amorphous Al$_{2}$O$_{3}$ surface bearing 7.2 OH groups per nm², WCl5 adsorbed on a full inhibitor layer of aniline (bound by aniline + OH* → C6H6N* + H2O; 4.5 per nm²), 1.11 nm² periodic slab model / r2SCAN+rVV10 (remark: one patch of a glass that a learned potential made; the slab has a lower form) / nearest-neighbour distance from the molecule's Cl to inhibitor H 2.82 Å / height of the precursor W atom above the topmost heavy atom of the undisturbed layer 3.0 Å / net molecular charge in the adsorbed state (Bader partitioning) -0.18 e
CH2OH adsorbed on Si-terminated Mo5Si3(110) / rev-vdW-DF2 / minimum adsorbate–surface C–Mo distance 2.21 Å / minimum adsorbate–surface O–Mo distance 2.19 Å / C–H bond distance in the adsorbate 1.10 Å / C–O bond distance in the adsorbate 1.48 Å / O–H bond distance in the adsorbate 0.98 Å
nitrogen substituting for oxygen in amorphous InGaZnO$_{4}$, O site originally coordinated by two Ga (1.88, 1.96 Å), one Zn (2.08 Å) and one In (2.28 Å) / HISS (remark: a learned potential made the glass; not checked against measurements, and a related check on crystals missed; a single hole may be bound too weakly; one site in one model) / (+1/0) level's depth below the conduction band minimum 0.73 eV / (0/-1) level's depth below the conduction band minimum 1.50 eV / (+1/0) level relative to the valence band maximum 2.83 eV / (0/-1) level relative to the valence band maximum 2.06 eV
amorphous SiO2 with 2.1 OSiMe3 and 2.1 OH per nm², recoil ejection of H from the surface, H recoil perpendicular to and away from the surface, outermost site, 1 H–C surface bond, cell area 1.45 nm², 0 K / r2SCAN molecular dynamics (remark: not checked against measurements; a learned potential made the glass; from the kinematics of one elastic head-on hit from behind, so not a sputtering threshold) / binary-collision lower limit on the He ion energy needed for the threshold recoil 7.52 eV / binary-collision lower limit on the Ne ion energy needed for the threshold recoil 26.7 eV / binary-collision lower limit on the Ar ion energy needed for the threshold recoil 50.3 eV / binary-collision lower limit on the Kr ion energy needed for the threshold recoil 103 eV / binary-collision lower limit on the Xe ion energy needed for the threshold recoil 160 eV / threshold electron energy for knock-on ejection 2.22 keV
Mo(110)-(2×1)-O (θ = 1/2, 3-fold hollow sites), surface Mo atom (bonded to O and 10 Mo, and to 2 O of the adsorbate; 1.1 Å below the adsorbate-free surface's top heavy atom; Mo-O 2.23 Å, Mo-Mo 2.60 to 3.22 Å, Mo-adsorbate O 2.13 to 2.23 Å) beside reacted hexafluoroacetylacetone (enol) (split into C5HF6O2 (on Mo) and H (on O)), at a coverage of 0.89/nm² / r2SCAN on r2SCAN+rVV10 geometries (remark: other products may be lower) / ground-state q$_{Bader}$(Mo) 0.64 e / Bader charge on Mo in the core-hole state, including the charge of the hole 0.21 e
a-InGaO (In:Ga = 1:1), O atom (bonded to 3 In; 2.45 Å from the defect) at an O vacancy (charge 0; the missing O was bonded to 3 In and 1 Ga; nearest metals Ga at 1.7 Å, In at 2.0 Å, In at 2.5 Å, In at 2.7 Å and In at 3.2 Å) / HSE06 on r2SCAN geometries (remark: such values missed their lab check; a learned potential made the glass; it may ionize in a larger cell) / ¹⁷O C_Q 5.10 MHz
unsupported 5-cation-layer (010) slab cleaved from ferroelectric o-HfO$_{2}$ (Pca21), uncapped clean surfaces, c-axis polar / r2SCAN+rVV10 (remark: this method missed its lab check; it may have no barrier to the lower form; only metastable) / relaxation of the metal-layer spacing d_1,2 compared with the bulk crystal (first layer on the side with the higher vacuum energy level) -3.2 % / relaxation of the metal-layer spacing d_2,3 compared with the bulk crystal (first layer on the side with the higher vacuum energy level) 0.1 % / relaxation of the metal-layer spacing d_3,4 compared with the bulk crystal (first layer on the side with the higher vacuum energy level) 7.8 % / relaxation of the metal-layer spacing d_4,5 compared with the bulk crystal (first layer on the side with the higher vacuum energy level) -2.0 %
the gas-phase reaction MoPhF5 → MoF5 + Ph / a collision-limit estimate on PBE0-D3(BJ) (remark: not checked against measurements) / upper-bound log10 k(p→∞) at 200 °C, with k in s⁻¹ 4.5 / upper-bound log10 k(p→∞) at 300 °C, with k in s⁻¹ 7.1 / upper-bound log10 k(p→∞) at 400 °C, with k in s⁻¹ 9.0
polar orthorhombic (space group No. 29) ZrO$_{2}$ co-substituted with Y (12.5% of cation sites) and Ce (6.25% of cation sites) plus compensating O-site vacancies (3.12% of O sites), zero stress, single Zr$_{26}$Y$_{4}$Ce$_{2}$O$_{62}$ SQS, single domain, axis 1 ∥ long axis, axis 3 ∥ P (fluorite reference) / DFT-PBEsol (remark: not checked against measurements; the polar phase is strongly distorted) / stress-form piezoelectric constant (e33) -0.25 C/m² / stress-form piezoelectric constant (e31) 0.53 C/m² / stress-form piezoelectric constant (e32) -0.59 C/m² / stress-form piezoelectric constant (e15) 0.09 C/m² / stress-form piezoelectric constant (e24) 0.95 C/m²
silicon (Si) [Fd$\bar{3}$m], ordered substitutional alloy with B occupying 1/16 of the Si sites, neutral Si$_{15}$B supercell, space group F$\bar{4}$3m, uniaxial tension along [111], all other stress components relaxed / DFT (r2SCAN) / shortest Si–B bond length at peak stress among bonds present in the unstrained crystal 2.06 Å / max. Si-B interatomic distance at max. stress (zero-strain neighbor list) 2.87 Å / d$_{min}$(Si–Si) at peak stress (neighbor pairs of the unstrained lattice) 2.36 Å / longest Si–Si bond length at peak stress (bonds as defined in the unstrained crystal) 2.68 Å
interstitial S at the asymmetric 70° grain boundary (10 -6 -4 1)/(8 -6 -2 -9) in hcp Ru, site ranked 69 of 76 from the most stable by a learned potential, 0.99 solute atoms per nm² / RPBE (remark: not checked against measurements) / binding energy relative to the solute's most stable bulk Ru site, negative when bound 0.10 eV
Ti substituting for Nb in amorphous NbN, averaged over the different sites / RPBE on r2SCAN geometries (remark: not checked against measurements; a learned potential made the glass) / substitutional defect formation energy (bulk Ti and bulk Nb reservoirs) -0.97 eV